* 1T-HfS$_{2}$: rev-vdW-DF2 ρ 6.08 g cm⁻³, energy above the lowest-energy combination of other phases -68 meV atom⁻¹; vs experimental value: density 6.03 g/cm³ (hexagonal, theoretical density)
* Be1 Cu2 Ge1 Te4 (I-42m): r²SCAN ρ 5.81 g cm⁻³, energy above the lowest-energy combination of other phases 31 meV atom⁻¹, cohesive energy (E$_{coh}$) 3.25 eV per atom